Computed values

Ba2TiSnS6 (P4mm)
functional: SevenNet-l3i5 (machine-learned potential)
remark: doubtful: the cell and its end members may not have kept one structure
ΔE_mix vs. P4mm BaTiS3 and P4mm BaSnS3: 34.41 meV atom⁻¹